Calculated properties

Task: estimate the r²SCAN's bands with HSE06's correction to the gap (with spin-orbit coupling) result for Rh1 Sc1 Te1 in F-43m, #216 (temperature: 300, carriers: electrons, doping: 19).
Answer: calculated energy gap including spin-orbit interaction 0.93 eV